| Compound | Symmetry | Case | Theory | Remark | Result |
|---|---|---|---|---|---|
| pristine am-InGaZnO4 surface | - | N atom (bonded to 2 C and Ti, and to Zn of the surface) of intact adsorbed Ti(NMe2)4, adsorption density 0.86 nm⁻² | HSE06 ΔSCF on r²SCAN+rVV10 geometries | its lab check passed, but had no case like this; one small patch, and a learned potential made the glass; at best metastable, as a reacted form is lower | core-level N 1s binding energy (from the vacuum level of the adsorbate-free surface, calibrated to one measured line) 404.37 eV |
| clean NiSi(010) (Pnma setting, b the shortest axis) | - | O atom (bonded to H and C, and to Si of the surface) of intact adsorbed iPrOH, adsorption density 0.89 nm⁻² | r²SCAN ΔSCF on r²SCAN+rVV10 geometries | not checked against measurements; the thin slab distorts; the surface is metastable, as it has a lower form | core-level O 1s binding-energy shift (relative to O bonded to H and C in gaseous iPrOH, after adding the adsorbate-free surface's work function) 0.05 eV; initial-state part of the O 1s shift (relative to O bonded to H and C in gaseous iPrOH, after adding the adsorbate-free surface's work function) 3.42 eV; final-state (screening) part of the O 1s shift (relative to O bonded to H and C in gaseous iPrOH, after adding the adsorbate-free surface's work function) -3.37 eV |
| Ru | P63/mmc | Zr_Ru | PBEsol + defect scattering theory | - | residual resistivity in the dilute limit (averaged over directions) 4.43 μΩ cm per at.% |
| the reaction Al(CH2CHCH2)I2* → AlI2* + CH2CHCH2* on Al/Rh-terminated RhAl(110) | - | - | harmonic transition-state theory on rev-vdW-DF2 | this method missed its lab check on barriers; a pose with a barely broken bond is lower | log10 of the backward rate constant in s⁻¹ (300 °C, per site at unit coverages) 4.7 |
| bcc W(110) / one sheet of 2H-MoS2 / bcc W(110) junction | - | ordered from the bottom up, 6:5:6 surface-cell coincidence, maximum strain 1.2%, close-packed rows of each crystal rotated from the preceding one's by 19° then 19°, zigzag rows for the 2D layer | r²SCAN + Landauer transport | this method missed its lab check on sharp joins of pure metals; an idealized interface | specific resistance 3.28 fΩ m²; mean electron reflection probability 72.7 %; Landauer conductance per area 0.2219 ×10¹⁵ S/m² |
| tetragonal (P42/nmc) HfO2 with Si on 12.5% of the cation sites, with the dopants filling adjacent cation planes in turn, normal to the polar phase's b axis | - | stress-free, Hf28Si4O64 cell | LDA | the same calculation in r2SCAN+rVV10 missed its lab check | mean static permittivity (at fixed strain) 28.7; lowest principal static permittivity (at fixed strain) 25.9; middle principal static permittivity (at fixed strain) 26.6; highest principal static permittivity (at fixed strain) 33.5 |
| gas-phase DEA channel Co(CO)3(NO) + e⁻ → Co(CO)2(NO)⁻ + CO | - | - | B2GP-PLYP-D3(BJ)//ωB97X-D3(BJ) | not checked against measurements | thermochemical threshold energy at 0 K -0.03 eV |
| Pd on Se's site in free-standing monolayer 2H-MoSe2 | - | - | HSE06 | such sites, shapes and spins missed their lab check | net spin moment (charge 0) 0.0 μB; distance from the Pd atom to its nearest neighbour, Mo (charge 0) 2.67 Å; Bader charge of the Pd atom (charge 0) -0.25 e; net spin moment (charge -1) 1 μB; distance from the Pd atom to its nearest neighbour, Mo (charge -1) 2.64 Å; Bader charge of the Pd atom (charge -1) -0.29 e |
| substitutional Si on Co sites at the Σ11 (113)[1-10] symmetric tilt grain boundary of fluorite-type CoSi2 | - | antisite atoms at a planar density of 1 per 0.94 nm² | RPBE | not checked against measurements; the antisite atom relaxes over 1 Å off that site | segregation energy from a substitutional site in bulk CoSi2 (negative if bound) (most stable site) 0.00 eV |
| solid W(C11H14)(CO)3 (C11H14 has SMILES CC1Cc2ccccc2C1C) | - | molecular crystal, space group P212121, 4 formula units per primitive cell, hypothetical packing copied from the Cr analogue | rev-vdW-DF2 | - | mean W-C bond length 2.240 Å; shortest intermolecular C-H contact 2.64 Å; shortest intermolecular O-H contact 2.39 Å; shortest intermolecular C-C contact 3.42 Å; shortest intermolecular W-O contact 4.18 Å |
| rock-salt MgO with 4 Be for Mg in 16 formula units | - | lowest arrangement found, stress-free, space group Pmn21, pseudocubic axes a ≤ b ≤ c | LDA | the same calculation in PBEsol on the r2SCAN+rVV10 structure missed its lab check | optical permittivity along a 3.09; optical permittivity along b 3.09; optical permittivity along c 3.10 |
| MoHF5_ads on molybdenum (110) | - | - | rev-vdW-DF2 | some starts fell apart, so it may be short-lived | shortest bond from adsorbate Mo to surface Mo 2.74 Å; shortest bond from adsorbate F to surface Mo 2.12 Å; shortest bond from adsorbate H to surface Mo 1.89 Å; longest Mo-F bond length within the adsorbate 2.05 Å; Mo-H bond length within the adsorbate 1.89 Å |
| cleavage of CH3CH(CH2)NCHCNC(CH2)CH3* into CH3C(CH2)NCCHN* and CH3CHCH2* on δ-Ni2Si(100) terminated by Ni (axis convention b < a < c) | - | - | RPBE//rev-vdW-DF2 | - | activation barrier from the adsorbed reactant 1.05 eV |
| gas-phase dissociative electron attachment e⁻ + SiEt(NMe2) → SiEt⁻ + NMe2 | - | - | ωB97M-V//ωB97X-D3(BJ) | not checked against measurements | thermochemical threshold energy at 0 K 3.28 eV |
| Ir_4 on TiN(111) whose next N layer is fully replaced by NH | - | lowest-lying isomer found, unreacted with the support | RPBE | the same calculation in r2SCAN+rVV10 missed its lab check; rests on an intact structure that is metastable against reacting with the surface; an idealized termination | binding energy per atom against isolated adatoms (positive if bound) 1.17 eV; energy to detach one atom as an isolated adatom 2.05 eV; energy per atom relative to the bulk metal 3.00 eV; binding energy per atom against free atoms (positive if bound) 3.53 eV; energy to split into adsorbed clusters of 2 and 2 atoms 2.17 eV |
| diffusion of the Sc vacancy along the coincidence interface of Al3Sc(111) with Ti-terminated TiN(111) | - | matched at 1:4 surface cells, rotated by 0°, TiN strained by -3.4% and -3.4% | PBEsol | the same calculation in r2SCAN missed its lab check; an idealized interface | migration barrier (along [10-1]) 2.24 eV; migration barrier (along [-12-1]) 2.24 eV; migration barrier in the easiest direction minus the bulk's -1.28 eV; migration barrier in the easiest direction minus the bulk's, plus the segregation energy -1.20 eV |
| H-capped silicon (100)-(2×1) surface, one H on each atom of the dimers | - | bis(cyclopentadienyl)ruthenium adsorbed, 10 Pa gas pressure, 1.18 nm² cell | transition-state theory on optB88-vdW//r²SCAN+rVV10 | not checked against measurements | log10 of the equilibrium fractional coverage by the intact molecule, ignoring reactions (250 °C) -6.4 |
| β-ZrF4(-111) | - | ligand transfer F* + SiCl4 → Cl* + SiFCl3, which hands Cl to a top Zr atom (originally bonded to 6 F), 1.80 nm² cell | transition-state theory on ωB97M-V//r²SCAN+rVV10 | r2SCAN+rVV10 missed its lab check on barriers | log10 of the rate of crossing the barrier in s⁻¹ (from the gas at 1 Torr, per free site, 150 °C) -6.1; log10 of the rate of crossing the barrier in s⁻¹ (from the gas at 1 Torr, per free site, 250 °C) -4.8; log10 of the rate of crossing the barrier in s⁻¹ (from the gas at 1 Torr, per free site, 350 °C) -4.0; log10 of the rate constant of crossing the barrier in s⁻¹ (from the adsorbed state, 150 °C) -1.1; log10 of the rate constant of crossing the barrier in s⁻¹ (from the adsorbed state, 250 °C) 1.3; log10 of the rate constant of crossing the barrier in s⁻¹ (from the adsorbed state, 350 °C) 2.8 |
| α-cristobalite SiO2(101) slab with single (Q3) silanols at a coverage of 4.9 nm⁻² | - | Hf atom (in Br2HHfO; bonded to O and 2 Br, and to 2 O of the surface) of the adsorbed product of the step O-HfBr3* + H2O → O-HfBr2(OH)* + HBr (earlier: HfBr4 binds at O-H and loses Br as HBr), adsorption density 0.61 nm⁻² | PBEsol ΔSCF on r²SCAN+rVV10 geometries | its lab check passed, but had no case like this; its calibration, in a metal, may not carry over; the product may have lower forms; less sure for a transition metal in a compound | core-level Hf 4f7/2 binding energy (from the vacuum level of the adsorbate-free surface, calibrated to one measured line) 22.16 eV |
| clean (110) surface of tungsten | - | reaction HfCl4 → HfCl3* + Cl* at a full inhibitor layer of bis(dimethylamino)dimethylsilane (bound by SiMe2(NMe2)2 → SiC4H12N* + C2H6N*; 1.3 per nm²), less one molecule per cell,, 1.48 nm² surface unit cell | r²SCAN+rVV10 | - | reacting Hf-Cl distance at the transition state 2.83 Å; reacting Hf-W distance at the transition state 2.90 Å; reacting Cl-W distance at the transition state 2.55 Å |
| Si2N2O on (001)-oriented Si | - | Si dangling bond (backed by three Si, a centre of the Pb family) near the interface, 0.8 Å into the Si from interface 1, total charge 0, reaction: Si-H + H2O → Si-OH + H2 | HSE06 | one path at one site in one model; the bonds that change differ from those named; not checked against measurements | forward barrier 2.09 eV; reverse barrier 2.20 eV; reaction energy (final less initial state) -0.11 eV |
| bare TiSi2 (C54) (001) | - | bis(2,4-dimethylpentadienyl)ruthenium adsorbed, 1.57 nm² surface unit cell | transition-state theory on optB88-vdW//r²SCAN+rVV10 | not checked against measurements; crowded by its periodic images; includes a rearrangement of the surface; the adsorbed molecule has a nearly broken bond; the slab has a lower form | Arrhenius activation energy of molecular desorption (250 °C) 3.59 eV; log10 of the rate constant of molecular desorption in s⁻¹ (150 °C) -24.3; log10 of the rate constant of molecular desorption in s⁻¹ (250 °C) -16.1; log10 of the rate constant of molecular desorption in s⁻¹ (350 °C) -10.5; log10 of the rate constant of molecular desorption in s⁻¹ (450 °C) -6.6 |
| intermetallic CaIn | Pm-3m | relaxed using the r2SCAN functional | r²SCAN + Boltzmann transport with a constant relaxation time | this method missed its lab check on Hall coefficients for a constant mean free path; the lattice has imaginary phonons at 295 K in one or more functionals; the mean Hall coefficient's sign depends on the scattering that is assumed | ordinary weak-field Hall coefficient at 295 K (negative if electron-like) -0.304 ×10⁻¹⁰ m³/C |
| amorphous oxide with a metal composition of In:Ga:Zn = 1:3:2 | - | Ga atom (neighbours O at 1.82, 1.82 and 1.83 Å; H at 1.69 Å; nearest metal Zn at 2.97 Å; 1.69 Å from the defect) at an O vacancy holding one H (charge +1; as H on metal; the missing O was bonded to 2 In, 1 Ga and 1 Zn; nearest metals Ga at 1.7 Å, In at 2.1 Å, In at 2.6 Å, Zn at 2.6 Å and Ga at 3.7 Å) | HSE06 ΔSCF on r²SCAN geometries | not checked against measurements; a learned potential made the glass; without the cell's charged background, about 0.2 eV higher per unit of positive charge | core-level Ga 2p binding-energy shift (relative to its element's mean in the defect-free film) -0.02 eV |
| α-Al2O3 | R-3c | Mn_Al, most stable geometry for each charge state | HSE06 | the supercell may bias an open shell's anisotropy; not checked against measurements | transition level above the valence band top at a hydrostatic volume change of -1.5% (0/-1) 3.987 eV; transition level above the valence band top at a hydrostatic volume change of +1.5% (0/-1) 3.783 eV; transition level above the valence band top at -2% biaxial strain in the (001) plane (0/-1) 4.088 eV; transition level above the valence band top at +2% biaxial strain in the (001) plane (0/-1) 3.476 eV; transition level above the valence band top at -1% strain under uniaxial stress along [100] in the most favourable orientation (0/-1) 3.954 eV; transition level above the valence band top at +1% strain under uniaxial stress along [100] in the most favourable orientation (0/-1) 3.849 eV |
| BO_ads on rhodium (111) | - | - | rev-vdW-DF2 | - | shortest bond from adsorbate B to surface Rh 2.17 Å; B-O bond length within the adsorbate 1.24 Å |
| wz-Al0.67Sc0.33N with a cation-site La concentration of 2.08% | - | fully relaxed, single Al31Sc16LaN48 SQS | r²SCAN+rVV10 | this method missed its lab check | electromechanical coupling kt² 20.3 % |
| cyclo-CH2CH2CH2CH2CH2CH2CHCH adsorption structure on Ir(111) | - | - | rev-vdW-DF2 | - | zero-point energy change on adsorption 0.01 eV; net Bader charge on the adsorbate 0.07 e; work function change on adsorption (one adsorbate per 1.03 nm²) -1.17 eV; highest harmonic wavenumber of the adsorbate 2991 cm-1 |
| amorphous ZrO2 layer between (001)-oriented TiN electrodes with an additional 5.2 oxygen atoms per square nanometre | - | O atom (bonded to 2 Zr at 1.91 to 2.00 Å with an angle of 160°; 4.3 Å into the amorphous ZrO2 from the electrode's outer plane) in a stack | PBEsol ΔSCF on r²SCAN geometries | atoms' shifts narrowly missed their lab check; one small model of the interface; the shift's zero is unsure by a few tenths of an eV | core-level O 1s binding-energy shift (relative to the mean line 3 to 5.5 Å from the metal in the amorphous ZrO2) -0.52 eV; initial-state part of the O 1s shift (relative to the mean line 3 to 5.5 Å from the metal in the amorphous ZrO2) -0.57 eV; final-state (screening) part of the O 1s shift (relative to the mean line 3 to 5.5 Å from the metal in the amorphous ZrO2) 0.05 eV |
| beta-Si3N4 | - | O_N-O_i, charge 0, spin 1/2, on the N site with 3 Si at a mean 1.73 Å, about Cs symmetry, nucleus: Si with 4 N at 1.73 to 1.77 Å, 2.49 Å from the atom with the most spin | PBEsol on HSE06 geometries | the isotropic part lacks core polarization | isotropic ²⁹Si hyperfine coupling a -4.82 MHz; axial ²⁹Si hyperfine coupling b (A∥ = a + 2b) -0.71 MHz |
| Ti in the Σ = 5 (210) symmetric tilt boundary of fcc Cu, tilt axis [001] | - | on Cu sites, solute coverage 1.17 atoms/nm² | PBEsol + Landauer transport | the same calculation in r2SCAN missed its lab check on pure metals' clean boundaries; the solute changed the boundary's structure; may not be converged | specific resistance added to the clean boundary's 0.163 fΩ m²; specific resistance 0.302 fΩ m²; mean electron reflection probability 25.9 %; Landauer conductance per area 0.8593 ×10¹⁵ S/m² |
| two-atom system of uncharged Zn and Y in free space | - | lowest-energy state found, with respect to the isolated atoms | scalar-relativistic LDA | not checked against measurements | interaction energy (0.6 Å apart) 1035.5 eV; interaction energy (0.7 Å apart) 566.1 eV; interaction energy (0.8 Å apart) 326.6 eV; interaction energy (0.9 Å apart) 199.2 eV; interaction energy (1 Å apart) 126.4 eV; interaction energy (1.1 Å apart) 82.00 eV |